Calculated properties

clean anatase TiO2(101) surface, reaction ZnEt* → Zn* + Et* (further dissociation; following ZnEt2 → ZnEt* + Et*; the grafted Zn is bonded to two O of the surface), A = 1.16 nm² per surface cell
functional: r2SCAN+rVV10
net charge of the reacting O atom from Bader analysis of the transition state: -1.25 e
net charge of the reacting Ti atom from Bader analysis of the transition state: 2.23 e
net charge of the reacting Zn atom from Bader analysis of the transition state: 1.29 e
net charge of the reacting C atom from Bader analysis of the transition state: -0.32 e

bare m-WO3(001) surface, etch step CH3F(g) → CH3 (on 1 O) + F (on 1 W) (CH3F breaking its C-F bond), surface area of 1.08 nm² per cell
functional: r2SCAN+rVV10
Bader charge of the reacting O atom in the activated complex: -0.87 e

hydroxylated monoclinic ZrO2(-111) surface with a bridging OH density of 4.5 nm⁻², reaction O-H* + SiH2Cl2 → O-SiH2Cl* + HCl (first ligand exchange), A = 1.33 nm² per surface cell
functional: r2SCAN+rVV10
remark: the saddle covers only part of the step
net charge of the reacting O atom from Bader analysis of the transition state: -1.48 e
net charge of the reacting H atom from Bader analysis of the transition state: 0.62 e
net charge of the reacting Si atom from Bader analysis of the transition state: 2.95 e
net charge of the reacting Cl atom from Bader analysis of the transition state: -0.76 e

bare α-Al2O3(1-102), etch step *Al + *OH + HF(g) → *Al-F + H2O(g) (HF turning OH into H2O; once the site has reacted with 1 HF), 1.22 nm² cell
functional: r2SCAN+rVV10
remark: charges from the smooth valence density
Bader charge QB (reacting O, TS): -1.46 e
Bader charge QB (reacting F, TS): -0.81 e
Bader charge QB (reacting H, TS): 0.72 e

hydroxylated monoclinic HfO2(-111), with 2.3 terminal OH and 2.3 bridging OH per nm², reaction O-H* + ZnCl2 → O-ZnCl* + HCl (first ligand exchange), 1.31 nm² cell
functional: r2SCAN+rVV10
remark: charges from the smooth valence density
atoms-in-molecules (Bader) charge on the reacting oxygen in the activated complex: -1.20 e
atoms-in-molecules (Bader) charge on the reacting hydrogen in the activated complex: 0.40 e
atoms-in-molecules (Bader) charge on the reacting zinc in the activated complex: 1.21 e
atoms-in-molecules (Bader) charge on the reacting chlorine in the activated complex: -0.38 e

fully dehydroxylated α-quartz SiO2(0001) surface terminated by siloxane bridges, reaction SiH2(NEt2)2 → SiH2(NEt2)* + NEt2* (dissociative adsorption), in-plane supercell area of 1.44 nm²
functional: r2SCAN+rVV10
remark: the saddle may be that of another motion; charges from the smooth valence density
atoms-in-molecules (Bader) charge on the reacting oxygen in the activated complex: -1.63 e
atoms-in-molecules (Bader) charge on the reacting nitrogen in the activated complex: -1.52 e

bare Cu2O(111) slab, etch step *Cu + *OH + HBr(g) → *Cu-Br + H2O(g) (HBr turning OH into H2O; once the site has reacted with 1 HBr), simulation cell of 1.24 nm²
functional: r2SCAN+rVV10
remark: the saddle covers only a later part of the step; the surface is metastable, as it has a lower form; charges from the smooth valence density
Bader charge QB (reacting O, TS): -1.25 e
Bader charge QB (reacting Br, TS): -0.10 e
Bader charge QB (reacting H, TS): 0.20 e

Nb(110) surface, no adsorbates or surface termination groups, reaction H2O → OH* + H* (dissociative adsorption), A = 1.23 nm² per surface cell
functional: r2SCAN+rVV10
net charge of the reacting O atom from Bader analysis of the transition state: -1.28 e
net charge of the reacting H atom from Bader analysis of the transition state: 0.29 e